the reaction CCCHCHO* → CCCHCO* + H* on Ir(100)
functional: rev-vdW-DF2
remark: not checked against measurements
reaction energy (each species adsorbed separately): -0.24 eV

HfZrO4 in Pc, interstitial N, net spin 1 μB at charge +4 and 0 μB at charge +3, in a metastable form at charge +3
functional: HISS
remark: one charge is never the lowest (negative U); an unsure charge correction; such values missed their lab check
emission width at 0 K (electron capture at charge +4): 0.68 eV